Computed values

r²SCAN gives monoclinic BaSr2BiO6 (space group P21/c, No. 14) an average QTAIM atomic volume of Ba of 24.1 Å3, an average QTAIM atomic volume of Sr of 17.6 Å3, an average QTAIM atomic volume of Bi of 12.7 Å3 and an average QTAIM atomic volume of O of 16.5 Å3.
r²SCAN predicts that orthorhombic LaCo2Si4 (space group Pnma, No. 62) has an average QTAIM atomic volume of La of 20.3 Å3, an average QTAIM atomic volume of Co of 13.7 Å3 and an average QTAIM atomic volume of Si of 14.2 Å3.
r2SCAN+rVV10 predicts that monoclinic Cs3LaY2S6 (space group C2/m, No. 12) has an average QTAIM atomic volume of Cs of 35.9 Å3, an average QTAIM atomic volume of La of 21.3 Å3, an average QTAIM atomic volume of Y of 14.8 Å3 and an average QTAIM atomic volume of S of 33.3 Å3.
r²SCAN gives trigonal BiAlV2O8 (space group P-3m1, No. 164) an average QTAIM atomic volume of Bi of 17.4 Å3, an average QTAIM atomic volume of Al of 3.2 Å3, an average QTAIM atomic volume of V of 7.6 Å3 and an average QTAIM atomic volume of O of 15.3 Å3.
r2SCAN+rVV10 gives monoclinic Sc3BiSb2 (space group C2/c, No. 15) an average QTAIM atomic volume of Sc of 12.4 Å3, an average QTAIM atomic volume of Bi of 39.5 Å3 and an average QTAIM atomic volume of Sb of 38.8 Å3.
r2SCAN+rVV10 predicts that hexagonal CmHBr2 (space group P63/mmc, No. 194) has a mean Bader volume per curium atom of 18.4 Å3, an average QTAIM atomic volume of H of 7.2 Å3 and an average QTAIM atomic volume of Br of 33.5 Å3.
r²SCAN gives YPd2Si2 (space group I4/mmm) an average QTAIM atomic volume of Y of 15.1 Å3, an average QTAIM atomic volume of Pd of 19.0 Å3 and an average QTAIM atomic volume of Si of 15.9 Å3.
r2SCAN+rVV10 gives CsLiPbS2 (space group C2/m) an average QTAIM atomic volume of Cs of 38.8 Å3, an average QTAIM atomic volume of Li of 3.5 Å3, an average QTAIM atomic volume of Pb of 32.6 Å3 and an average QTAIM atomic volume of S of 36.3 Å3.
r²SCAN gives LaBi2O6 (space group P-31m) an average QTAIM atomic volume of La of 20.1 Å3, an average QTAIM atomic volume of Bi of 14.2 Å3 and an average QTAIM atomic volume of O of 16.0 Å3.
r2SCAN+rVV10 gives orthorhombic Ba5P2O2 (space group Ima2, No. 46) an average QTAIM atomic volume of Ba of 29.2 Å3, an average QTAIM atomic volume of P of 46.4 Å3 and an average QTAIM atomic volume of O of 18.6 Å3.
r2SCAN+U+rVV10 predicts that hexagonal Fe(BF4)3 (space group P63/m, No. 176) has an average QTAIM atomic volume of Fe of 7.3 Å3, an average QTAIM atomic volume of B of 1.0 Å3 and an average QTAIM atomic volume of F of 13.3 Å3.
r²SCAN predicts that monoclinic SrSnV2O8 (space group C2/c, No. 15) has an average QTAIM atomic volume of Sr of 17.7 Å3, an average QTAIM atomic volume of Sn of 9.7 Å3, an average QTAIM atomic volume of V of 7.6 Å3 and an average QTAIM atomic volume of O of 16.7 Å3.